Within r2SCAN+D3(BJ), C8H8BrNO2 in P2_1, #4 (+4.5% shear strain between [100] and [010]) is found to have an average nearest-neighbor distance ⟨dNN⟩ of 1.185 Å, a shortest O–neighbor distance in the first coordination shell of 1.227 Å and a first-shell O bond distance (max.) of 1.438 Å.

Within r2SCAN, Ni2AgCu5 in C2/m (+3% uniaxial strain along [001], other dimensions held) is found to have an average nearest-neighbor distance ⟨dNN⟩ of 2.508 Å, a shortest Cu–neighbor distance in the first coordination shell of 2.475 Å and a first-shell Cu bond distance (max.) of 2.713 Å.